Computed values

| compound | case | theory | remark | ⁷¹Ga QCC (C_Q) [MHz] |
|---|---|---|---|---|
| amorphous InGaZnO4 of low density (5.24 g/cm³) | Ga atom (bonded to 4 O; 3.80 Å from the defect) at interstitial H (charge -1; as a hydroxyl; nearest metals Ga at 2.5 Å, In at 2.6 Å, In at 2.8 Å, In at 2.8 Å and In at 3.1 Å) | LAK on r²SCAN geometries | such values missed their lab check; a learned potential made the glass; metals trap two of the electrons, and in HSE06 such forms are almost never as stable as charge +1 | -13.6 |